Computed values

Calculations on a parallel bilayer of WSi2N4 with its upper layer shifted 5/12 of the cell's long diagonal from AbBcBbA AbBcBbA stacking (at -2% biaxial strain, sites lettered from the bottom, anions in capitals, AbBcBbA BcCaCcB is at 1/3) with r2SCAN+rVV10 (remark: not checked against measurements) yield an energy relative to AbBcBbA BcCaCcB stacking of 6.06 meV per unit cell, an interlayer spacing between the facing atomic planes of 3.034 Å and an electrostatic potential step (vacuum above minus below) of 70.7 mV.

Calculations on an I interstitial defect in Ni₂Al₃ (space group P3̄m1, no. 164) (I pushes one Al aside and takes its lattice position, I2 atmosphere at 1 bar, barring compound formation) with r2SCAN+rVV10 on rescaled r2SCAN geometries (remark: not checked against measurements; the lowest interstitial has a host atom off its site, which may take a high barrier to reach; in the undisturbed crystal it would dissolve less, bind to vacancies much more strongly and perhaps move faster) yield a log10 of the solubility in I atoms per host atom (100 °C) of -60.7, a log10 of the solubility in I atoms per host atom (400 °C) of -35.6 and a log10 of the solubility in I atoms per host atom (800 °C) of -23.9.

With r2SCAN-D4/SMD//B3LYP-D4 with no outer waters, we obtain for the reaction [Sb(OH)₆]⁻ + H₃PO₄ ⇌ [Sb(H₂PO₄)(OH)₅]⁻ + H₂O in aqueous solution (ligand, in any protonation state: phosphate) (remark: not checked against measurements, and ωB97M-V/SMD's mean absolute error on binding constants is 9.3 log units) a log10 of the equilibrium constant at 25 °C of 8.1.

With LDA, we obtain for wurtzite-type GaN with beryllium substituted on 25% and germanium on 25% of the cation sites (zero stress, single Ga₂₄Be₁₂Ge₁₂N₄₈ SQS, homogeneous polarization switching via the nonpolar h-BN-like phase) (remark: the same calculation in r2SCAN+rVV10 missed its lab check; real films switch at far lower fields) an intrinsic coercive field from the path's steepest slope (forward) of 39.3 MV/cm and an intrinsic coercive field from the path's steepest slope (backward) of 39.6 MV/cm.

With HSE06 on r2SCAN geometries, we obtain for a Zn atom (bonded to 4 O; 2.45 Å from the defect) at an O vacancy holding one H (charge +1; as H on metal; the missing O was bonded to 1 Ga and 3 Zn; nearest metals Ga at 1.8 Å, Zn at 2.3 Å, Zn at 2.4 Å, Zn at 2.5 Å and Zn at 3.6 Å) in a-Ga-Zn-O (cation ratio Ga:Zn = 1:2) (remark: such values missed their lab check; a learned potential made the glass) a quadrupole coupling C_Q of ⁶⁷Zn of 29.8 MHz.

Calculations on the reaction O-AlMe(OiPr)* + H2O → O-AlMe(OH)* + iPrOH (co-reactant's ligand exchange; following O-H* + AlMe2(OiPr) → O-AlMe(OiPr)* + CH4; the grafted Al is bonded to one O and one OH of the surface) on α-cristobalite SiO2(101) with 4.9 single silanols per nm² (1.63 nm² cell) with rev-vdW-DF2//r2SCAN+rVV10 (remark: not checked against measurements; includes a rearrangement of the surface) yield an adsorption energy before reaction (negative if bound) of -0.92 eV.

With HSE06, we obtain for a substitutional As impurity at the Ge site complexed with a substitutional Sb impurity at the Ge site in rutile GeO₂ (space group P4₂/mnm, no. 136) (lowest-energy configuration for each charge state) (remark: not checked against measurements) a change in formation energy at a hydrostatic volume change of -1.5% (charge 0) of 403 meV, a change in formation energy at a hydrostatic volume change of +1.5% (charge 0) of -385 meV, a change in formation energy at -2% biaxial strain in the (001) plane (charge 0) of 615 meV, a change in formation energy at +2% biaxial strain in the (001) plane (charge 0) of -492 meV, a change in formation energy at -1% strain under uniaxial stress along [100] (charge 0) of 74 meV and a change in formation energy at +1% strain under uniaxial stress along [100] (charge 0) of -79 meV.

Calculations on P trapped at a vacancy of Zr in ZrN (space group Fm-3m) (P next to 1 N) with r²SCAN (remark: not checked against measurements) yield a binding energy of interstitial P to the vacancy (positive if they attract, without zero-point energy) of 2.58 eV and a binding energy of interstitial P to the vacancy (positive if they attract, with zero-point energy) of 2.60 eV.

With HSE06 on r2SCAN geometries, we obtain for an In atom (neighbours O at 2.07, 2.16, 2.19, 2.25 and 2.32 Å; nearest metal Ga at 2.97 Å; 2.25 Å from the defect) at an O vacancy holding one H (charge 0; as H on metal; the missing O was bonded to 2 In and 2 Zn; nearest metals In at 1.9 Å, Zn at 2.2 Å, In at 2.3 Å, Zn at 2.3 Å and In at 3.3 Å) in a-InGaZnO (In:Ga:Zn = 4:2:3) (remark: not checked against measurements; a learned potential made the glass; this method's Ga and In couplings were 30 to 70% too small in two measured radicals; the isotropic part lacks core polarization; this form is never the stable one in HSE06) an isotropic ¹¹⁵In hyperfine coupling of 1058 MHz, a principal ¹¹⁵In hyperfine value (smallest in size) of 1017 MHz, a principal ¹¹⁵In hyperfine value (middle in size) of 1019 MHz and a principal ¹¹⁵In hyperfine value (largest in size) of 1138 MHz.

Calculations on the gas-phase dissociative electron attachment e⁻ + Cr(C2Me2)(CO)4 → Cr(CO)4⁻ + MeC≡CMe (C2Me2: 2-butyne) with r2SCAN-D4//ωB97X-D3(BJ) (remark: not checked against measurements) yield a thermochemical threshold energy at 0 K of 0.17 eV.

Calculations on the recoil ejection of AlF from the surface of initially bare Al(111), then modified (added F: 3.6 per nm²) (kick along the outward normal to the group AlF as a whole with ligands that it shared with its neighbours, which has 8 Al-Al and 1 F-Al bonds to the surface and whose Al lies 3.72 Å below the highest atom, 0.83 nm² cell at 0 K, one trajectory after a recoil of 4.942 eV) with r2SCAN molecular dynamics yield a kinetic energy of the AlF along the normal (at 155.97 fs) of 0.25 eV and a kinetic energy of the AlF along the normal (at 208.27 fs) of 0.20 eV.

Calculations on a substitutional Ir impurity at the Zn site in ZnInGaO₄ (space group R3m, no. 160) (ordered host, defect in charge state +3) with PBEsol (partly with r2SCAN force constants) + T-matrix (remark: not checked against measurements; the defect's scattering is probably a little low; a charged defect's resonance can depend on the cell's size; the real, disordered material conducts heat much less well) yield a lowest resonant phonon-scattering frequency (sharp or broad, from the scattering phase shifts) of 2.3 THz.

With rev-vdW-DF2 on r2SCAN+rVV10 geometries, we obtain for the reaction Si-Si + NH3 → Si-NH2 + H-Si of one molecule with one Si-Si bond in Si-rich a-SiN:H with 13 at.% H (Si₅₂N₅₆H₁₆ model) (for cleavage of one 2.6 Å bond chosen for its low TS energy, with attack on Si bound to 2 N and 2 Si, the leaving-group Si joined to 1 N and 3 Si at 109°, 112° and 126° to the cleaved bond) (remark: barely checked against measurements; the glass is a bond-switching model; probably about 0.2 eV too low, to judge by coupled cluster on molecules; a higher saddle may lie on the way) a transition-state energy (relative to the free gas and the empty glass) of 0.66 eV and an activation barrier (from the molecule's lowest state beside the bond) of 1.20 eV.

Calculations on a W interstitial defect in Ta₂N (space group P3̄1m, no. 162) with optB86b-vdW on r2SCAN geometries (remark: not checked against measurements) yield a solution energy (against bulk W) of 7.66 eV.

With TASK, we obtain for a near-interface Ga dangling bond (3 × N back bonds) with OH added, SiO₂ on polar GaN faces (interface 1 (SiO₂ on Ga-polar GaN(0001)), 0.7 Å into the GaN) (remark: one site in one model; shallow levels aren't counted; a lower structure may be missing; the passivant also bonds to other atoms; its depth differs with its charge) a stable charge across the gap of GaN of 0.00 e.

With ωB97M-V/SMD//B3LYP-D4 with no outer waters, we obtain for [Cu(NH₂OH)₃(H₂O)₃]²⁺(aq) (octahedral, doublet, ligand bound by 1 O on N and 2 amine N, protonated at O on N ×2 and amine N; ligand, in any protonation state: hydroxylamine) a Wiberg bond order from Cu to the ligand's O on N of 0.23, a Wiberg bond order from Cu to the ligand's amine N of 0.24, a lowest Wiberg bond order from Cu to water of 0.05 and a highest Wiberg bond order from Cu to water of 0.15.

With optB88-vdW//rev-vdW-DF2, we obtain for the reaction Sc(MeCp)3* → Sc(MeCp)2* + (MeCp)* on Al/Sc-terminated Al3Sc(111) precovered with 3.4 C2H5 per nm² (2.03 nm² of surface per periodic cell) (remark: the same calculation in rev-vdW-DF2 missed its lab check on clean surfaces' barriers; the barrier may be too high, as the path starts above the reactants' lowest state; only an estimate, as no saddle converged) an energy of the transition state relative to the gas-phase reactant of 0.33 eV.

With G0W0@ωB97X-D3(BJ)//ωB97X-D3(BJ), we obtain for gaseous InMe2(NMe3) (name: dimethyl(trimethylamine)indium) (remark: not checked against measurements) a binding energy of occupied level 19 (counted from the highest, with levels of like energy grouped) of 23.7 eV and a binding energy of occupied level 20 (counted from the highest, with levels of like energy grouped) of 29.5 eV.

With r²SCAN, we obtain for interstitially incorporated Rh in amorphous MgSiO₃ (EF − E_VBM = Eg/2) (remark: not checked against measurements; a learned potential made the glass) a most stable charge state of 1 e.

Calculations on Si substituting for Co at the coincidence interface of B20 CoSi(001) with Ti(0001) (substituting for Co 0.4 Å from the interface plane, one antisite atom per 1.15 nm², matched at 6:15 surface cells, rotated by 0°, Ti strained by 3.4% and -0.5%) with r²SCAN (remark: not checked against measurements; an idealized interface, with no sites tried inside the Ti; the partner has distorted; r2SCAN probably overstates its magnetism; a lower, rearranged form isn't counted; may not be fully relaxed; the host has moments that may be an artifact; the interface was relaxed in a higher electronic state) yield a segregation energy from a substitutional site in bulk CoSi (negative if bound) of -1.62 eV.

With r2SCAN+rVV10, we obtain for a free-standing (011) film of 8 cation layers cut from non-polar orthorhombic (Pbcn) Hf0.5Zr0.5O2 (indexed on a 4.9 × 5.7 × 5.2 Å cell, Hf and Zr in alternate planes, with 2 H2O taken up on each face per 38 Å² cell) (remark: not checked against measurements; it may have no barrier to the lower form; sensitive to the arrangement of H; only metastable) a change from the bulk in the spacing between cation layers 7 and 8 (counted from the face with the higher vacuum level) of -6.3 %.

With harmonic transition-state theory on optB88-vdW//rev-vdW-DF2, we obtain for H elimination from adsorbed cyclo[CH₂CH₂CH₂CH₂CH₂] to adsorbed cyclo[CH₂CH₂CH₂CH₂CH] plus adsorbed H on the Si-terminated Mo₅Si₃(110) surface (remark: the same calculation in rev-vdW-DF2 missed its lab check on barriers) a log10 of the forward rate constant in s⁻¹ (200 °C) of 0.8, a log10 of the forward rate constant in s⁻¹ (300 °C) of 2.7, a log10 of the forward rate constant in s⁻¹ (400 °C) of 4.0, a log10 of the backward rate constant in s⁻¹ (300 °C, per site at unit coverages) of 1.9 and a log10 of the reaction probability per collision from the gas (300 °C) of -8.4.

With r2SCAN with half a core hole, we obtain for an O atom (neighbours Zn at 1.93 Å (which has 4 O), Zn at 1.96 Å (5 O), Zn at 1.97 Å (4 O), In at 2.08 Å (5 O)) in a-InGaZnO (In:Ga:Zn = 3:2:1) (pristine, quenched model 3, 1 eV broadening, energies calibrated against the measured ZnO peak) (remark: not checked against measurements; a learned potential made the glass) a peak cross-section of the O K-edge absorption (1st of 3 peaks) of 1.13 Mb, a peak cross-section of the O K-edge absorption (2nd of 3 peaks) of 0.98 Mb and a peak cross-section of the O K-edge absorption (3rd of 3 peaks) of 0.41 Mb.

Calculations on a substitutional C impurity at the N site complexed with a substitutional Zn impurity at the Al site in wurtzite AlN (space group P6₃mc, no. 186) (charge 0, atom: C with 3 Al at 1.94 Å and 1 Zn at 2.24 Å, part of the defect) with r²SCAN (remark: the ground state's spin is unsure) yield a Bader charge of C (ground state) of -1.93 e.